DFT results

bare Mo(110) surface, H2 adsorbed on a full inhibitor layer of hexanethiol (bound by HexSH → C6H13* + S* + ½ H2; 2.6 per nm²), 1.54 nm² supercell | r2SCAN+rVV10 | minimum interatomic distance between H of the adsorbed molecule and S of the substrate surface: 3.08 Å | net Bader charge of the adsorbed molecule: -0.01 e